Calculated properties

InGaZnO₄ in the amorphous phase, Zn atom (neighbours O at 1.99, 2.08, 2.14 and 2.21 Å; H at 1.72 Å; nearest metal In at 3.05 Å; 1.72 Å from the defect) at an O vacancy holding one H (charge -1; as H on metal; the missing O was bonded to 2 Ga and 1 Zn; nearest metals Ga at 1.9 Å, Zn at 2.1 Å, Ga at 2.7 Å, Ga at 3.1 Å and Zn at 3.4 Å) by LAK on r²SCAN geometries (remark: such values missed their lab check; a learned potential made the glass; it may ionize in a larger cell; metals trap two of the electrons, and in HSE06 such forms are almost never as stable as charge +1) -> nuclear quadrupole coupling constant C_Q of ⁶⁷Zn -14.0 MHz, EFG tensor asymmetry 0.59
amorphous In-Zn-O with In:Zn = 1:2, Zn atom (neighbours O at 1.91, 1.95, 1.99 and 2.02 Å; nearest metal Zn at 2.91 Å; 2.35 Å from the defect) at interstitial H (charge 0; as H on metal; nearest metals Zn at 1.7 Å, In at 2.2 Å, Zn at 2.3 Å, Zn at 2.7 Å and In at 3.2 Å) by LAK on r²SCAN geometries (remark: a learned potential made the glass; the structure isn't a minimum in HSE06; this form is never the stable one in HSE06) -> integrated s spin density within the atom's PAW sphere -0.002 electrons, p contribution to the atom's net spin in its projector augmented-wave (PAW) sphere -0.003 electrons, atomic d spin population ρ_d within the PAW radius 0.014 electrons
single gas-phase pair of neutral Cs and Hf atoms, most stable electronic state found within the spin-unrestricted approach by scalar-relativistic ωB97M-V (remark: unlike r2SCAN's) -> net number of unpaired spins at a separation of 0.5 Å 3, net number of unpaired spins at a separation of 1.3 Å 5, net number of unpaired spins at a separation of 1.4 Å 3
SiClF₃* → SiF₃* + Cl* step on the Si-terminated RhSi(011) slab (MnP prototype, axes b < a < c) by optB88-vdW//rev-vdW-DF2 (remark: the same calculation in rev-vdW-DF2 missed its lab check) -> energy barrier for the surface reaction from the adsorbed initial state 0.73 eV, transition-state energy relative to the gas-phase reactant 0.33 eV
α-cristobalite SiO2(101) with 4.9 Si-CH3 per nm², etch step (*O)3Si(CH3) + HF(g) → (*O)3SiF + CH4(g) (HF replacing CH3), 1.63 nm² cell by transition-state theory on ωB97M-V//r²SCAN+rVV10 (remark: r2SCAN+rVV10 missed its lab check on barriers) -> log10 of the rate of passing over the activation barrier in s⁻¹ per available site, gas reactant at 1 Torr, 25 °C -25.1, log10 of the rate of passing over the activation barrier in s⁻¹ per available site, gas reactant at 1 Torr, 250 °C -13.3, log10 of the rate of passing over the activation barrier in s⁻¹ per available site, gas reactant at 1 Torr, 600 °C -7.0, log10 of the rate constant (s⁻¹) from the adsorbed state at 25 °C -21.8, log10 of the rate constant (s⁻¹) from the adsorbed state at 250 °C -7.4, log10 of the rate constant (s⁻¹) from the adsorbed state at 600 °C 0.2
tetragonal CoBe₁₂ (I4/mmm, No. 139), r²SCAN geometry by PBEsol + Boltzmann transport with a constant mean free path (remark: not checked against measurements) -> relative resistivity change in a transverse magnetic field (orbital effect, averaged over three axes, B times mean free path of 100 T nm) 0.95 %, relative resistivity change in a transverse magnetic field (orbital effect, averaged over three axes, B times mean free path of 1000 T nm) 26 %, longitudinal orbital MR ratio [ρ(B) − ρ(0)]/ρ(0) at Bℓ = 100 T nm, three-axis mean 0.34 %, longitudinal orbital MR ratio [ρ(B) − ρ(0)]/ρ(0) at Bℓ = 1000 T nm, three-axis mean 4.8 %
the reaction CH3CH* → CH3* + CH* on Mo(111) by optB88-vdW//rev-vdW-DF2 (remark: the same calculation in rev-vdW-DF2 missed its lab check) -> energy barrier for the surface reaction from the adsorbed initial state 0.85 eV
bare TiN(100), surface Ti atom (bonded to 5 N, and to O of the adsorbate; 0.1 Å above the adsorbate-free surface's top heavy atom) beside intact adsorbed benzaldehyde, coverage 0.86 per nm² by RPBE ΔSCF on r²SCAN+rVV10 geometries (remark: its lab check passed, but had no case like this; its calibration, in a metal, may not carry over) -> titanium 2p3/2 electron binding energy below the Fermi level after calibration against a single experimental peak 455.38 eV
polar orthorhombic (Pca21) Hf0.5Zr0.5O2 with Ti on 3.12% of the cation sites, stress-free, one quasi-random Zr16Hf15TiO64 cell, single domain, axis 1 the long one and 3 along the polarization as counted from fluorite by r2SCAN (remark: not checked against measurements) -> C11 337 GPa, C22 391 GPa, C33 386 GPa, C23 121 GPa, C13 90 GPa, C12 123 GPa
amorphous Ga-Zn oxide (Ga:Zn = 1:1), O atom (bonded to 1 Ga and 2 Zn at 1.80 to 1.93 Å) (the higher in coupling of 2 such), defect-free, quenched sample 1 by LAK on r²SCAN geometries (remark: such values missed their lab check; a learned potential made the glass) -> C_Q(¹⁷O) 5.29 MHz
SiH₂N(C(CH₃)(NCH(CH₃)₂))(CH(CH₃)₂)* → SiHN(C(CH₃)(NCH(CH₃)₂))(CH(CH₃)₂)* + H* on Co(0001) by optB88-vdW//rev-vdW-DF2 (remark: not checked against measurements) -> ΔE_r (each adsorbed species calculated separately) -0.16 eV
amorphous In-Zn-O with In:Zn = 1:3, In atom (bonded to 5 O; 2.58 Å from the defect) at interstitial H (charge +1; as a hydroxyl; nearest metals Zn at 2.5 Å, In at 2.6 Å, Zn at 2.6 Å, Zn at 2.6 Å and Zn at 2.6 Å) by r2SCAN (remark: such values missed their lab check, which had only other elements; a learned potential made the glass) -> quadrupole coupling constant C_Q of ¹¹⁵In 276 MHz, EFG tensor asymmetry 0.79
single gas-phase pair of neutral O and Na atoms, most stable electronic state found within the spin-unrestricted approach by scalar-relativistic r²SCAN -> net number of unpaired spins at a separation of 0.8 Å 1, net number of unpaired spins at a separation of 0.9 Å 1, net number of unpaired spins at a separation of 1 Å 1, net number of unpaired spins at a separation of 1.1 Å 1, net number of unpaired spins at a separation of 1.2 Å 1, net number of unpaired spins at a separation of 1.3 Å 1
gas-phase ion-pair formation e⁻ + SiCl3(OtBu) → SiCl2(OtBu)⁺ + Cl⁻ + e⁻ by ωB97M-V//ωB97X-D3(BJ) (remark: not checked against measurements) -> thermochemical onset at 0 K 8.13 eV
CH₃CNCH₃(ads) → CH₃NCCH₂(ads) + H(ads) on NiAl(110) with mixed Al/Ni termination by harmonic transition-state theory on RPBE//rev-vdW-DF2 -> log10 k_f(200 °C) in s⁻¹ 0.3, log10 k_f(300 °C) in s⁻¹ 2.4, log10 k_f(400 °C) in s⁻¹ 3.9, log10 k_b (s⁻¹ per site, unit coverages) at 300 °C 5.1
gaseous cyclohexanone⁺, doublet, cation of: cyclohexanone by ωB97X-D3(BJ) -> lowest net spin N_α − N_β on one CH₂ group (Hirshfeld partitioning) 0.00, max. Hirshfeld spin population per CH₂ group 0.13